Calculated properties

- Sc4Ru3Al [R-3m], (01-12) surface, ending in half a plane of Ru over 2 Sc: DFT-r2SCAN work function φ 3.72 eV
- O12Sc6Te [R-3], carbon-for-oxygen substitution, 18f site at (0.03, 0.19, 0.88): DFT-HSE06 (3+/4+) charge transition level above the VBM 2.16 eV, (3+/4+) charge transition level below the CBM 3.24 eV, (2+/3+) charge transition level above the VBM 2.31 eV, (2+/3+) charge transition level below the CBM 3.10 eV, (+/2+) charge transition level above the VBM 2.73 eV, (+/2+) charge transition level below the CBM 2.67 eV
- sillenite Bi12GeO20, germanium self-interstitial: DFT-HSE06 (remark: further charges may be stable) (2+/4+) charge transition level above the VBM 1.47 eV, (2+/4+) charge transition level below the CBM 2.15 eV, (0/2+) charge transition level above the VBM 3.29 eV, (0/2+) charge transition level below the CBM 0.33 eV, (2-/0) charge transition level above the VBM 3.50 eV, (2-/0) charge transition level below the CBM 0.12 eV
- BaF6Sr2 [I4/mmm], fluorine monovacancy, Wyckoff 4d, x = 0, y = 0.5, z = 0.25: r2SCAN with HSE06 band edges (remark: further charges may be stable) emission FWHM at 300 K for hole capture in charge state 0 0.73 eV
- ordered Hg0.5Cd0.5S [Pna21], cadmium monovacancy: r2SCAN+rVV10 with HSE06 band edges zero-phonon line (ZPL) for hole capture at q = +1 0.70 eV, E_rel (h⁺ capture at q = +1) 1.06 eV
- spinel Cr2CuSe4, (111) facet, terminated by half a layer of Cr, with Cu beneath: DFT-r2SCAN surface formation energy 0.80 J/m2
- Ag3BO3 [R-3c], nitrogen-for-oxygen substitution, host decomposition products as atomic reservoirs: r2SCAN with HSE06 band edges energy of formation for net charge +1 with the electron chemical potential at the VBM 3.76 eV, energy of formation for net charge 0 with the electron chemical potential at the VBM 4.36 eV, energy of formation for net charge -1 with the electron chemical potential at the VBM 5.90 eV
- o-HfO2 [Pca21], titanium-for-hafnium substitution adjacent to a magnesium-for-hafnium substitution: DFT-r2SCAN (remark: the host may rearrange around Mg_Hf–Ti_Hf(0)) metastable (-/0) charge transition level above the VBM 0.85 eV
- BaTe2 [I4/mcm], (112) facet, Te-terminated, with Ba2Te2 beneath, from the bulk band edges: DFT-HSE06 electron affinity 3.03 eV
- CuPt-ordered InAs0.5P0.5, phosphorus-on-indium antisite, crystallographic site 3a located at 0, 0, 0: DFT-HSE06 (+/2+) charge transition level above the VBM 0.81 eV, (+/2+) charge transition level below the CBM 0.02 eV, (0/+) charge transition level above the VBM 0.83 eV, (0/+) charge transition level below the CBM 0.00 eV
- BaH3NaPd [P63/mmc], (10-10) facet, terminated by half a layer of Na, with 2 H beneath: DFT-r2SCAN occupied surface-state energy relative to the VBM 0.22 eV, tensile surface stress τ averaged over in-plane directions 0.6 N/m
- BaLa2MnS5 [I4/mcm], (112) facet, terminated by half a layer of Mn2S2, with S beneath, from the bulk band edges: DFT-r2SCAN IP 5.22 eV
- ZnTe [F-43m], Ni migration by the interstitial mechanism, zinc-blende, charge +1, unpaired electrons: 1: DFT-r2SCAN (remark: By the program's test, r2SCAN's top is a crossing of two electronic states, and not a smooth saddle) ΔE_m for 3D migration 0.17 eV
- OSi14Sr13 [C2/m], (100) facet, terminated by 2 Sr, with Sr beneath: DFT-r2SCAN surface formation energy 0.45 J/m2
- Fe0.25Zn0.75Ta2O6 [P42/mnm], random alloy: DFT-HSE06 calculated energy band gap 2.66 eV
- L21 InMnPd2, (100) facet, MnIn-terminated, with 2 Pd beneath and, on the other side, terminated by 2 Pd, with MnIn beneath: DFT-r2SCAN mean specific surface energy 1.60 J/m2, mean surface stress (f_xx + f_yy)/2 (tension positive) 2.1 N/m